Calculated properties

the product complex of the gas-phase ligand exchange Ni(acac)2 + Al(CH3)3 → Ni(acac)(CH3) + Al(acac)(CH3)2 (triplet; acac: acetylacetonate) was studied in ωB97X-D3(BJ), where its O-Al distance (additional bond between the two reactants) equals 1.85 Å, its O-Al Mayer bond order (additional bond between the two reactants) equals 0.60, its total Hirshfeld charge on the first reactant's atoms equals 0.24 e and its net spin population on the first reactant's atoms equals 1.80.